Bi2InS4Cl (space group C2/m) was studied in LAK (remark: doubtful: it includes the strain energy of another functional's geometry), where its ΔHf equals -0.7 eV atom⁻¹.
Within SOGGA, Cd3Hg2S4Se (space group Imm2) (remark: doubtful: it includes the strain energy of another functional's geometry) is found to have a ΔHf of -0.3 eV atom⁻¹.
Within rVV10, CI₃F₃Si (space group C2/m) is found to have a ΔHf of -1.2 eV atom⁻¹.
BeCdSnSiP4 (space group I-4) was studied in MACE-MPA-0 (machine-learned potential), where its ΔHf equals -0.2 eV atom⁻¹.